baddeleyite-type HfO2, In_Hf–N_O complex, charge -1, spin 1/2, on the O site with 3 Hf at a mean 2.08 Å, about C1 symmetry, nucleus: Hf with 6 O at 2.04 to 2.25 Å and 1 N at 2.16 Å, 2.16 Å from the atom with the most spin
functional: r²SCAN on HSE06 geometries
remark: this charge is never the stable one; the isotropic part lacks core polarization
A_iso(¹⁷⁷Hf): -25.9 MHz
¹⁷⁷Hf dipolar HFC A_dip (A∥ = A_iso + 2A_dip): -0.67 MHz

ordered Hf0.5Zr0.5O2 [No. 7], N_O–N_O complex, polar orthorhombic phase, Hf and Zr in alternate (001) planes, charge -1, spin 1/2, on the O site with 2 Hf and 1 Zr at a mean 2.11 Å and the O site with 2 Hf and 2 Zr at a mean 2.19 Å, about C1 symmetry, nucleus: Hf with 6 O at 2.04 to 2.25 Å and 1 N at 2.17 Å, 2.17 Å from the atom with the most spin
functional: DD-PBE0 on HSE06 geometries
remark: this charge is never the stable one; the isotropic part lacks core polarization
A_iso(¹⁷⁷Hf): -18.0 MHz
¹⁷⁷Hf dipolar HFC A_dip (A∥ = A_iso + 2A_dip): -0.63 MHz

zircon-type HfSiO4, B_Si–P_Si complex, charge +1, spin 1/2, about Cs symmetry, nucleus: Hf with 8 O at 2.06 to 2.32 Å, 2.32 Å from the atom with the most spin
functional: r²SCAN on HSE06 geometries
remark: the isotropic part lacks core polarization
A_iso(¹⁷⁷Hf): -10.5 MHz
¹⁷⁷Hf dipolar HFC A_dip (A∥ = A_iso + 2A_dip): -0.68 MHz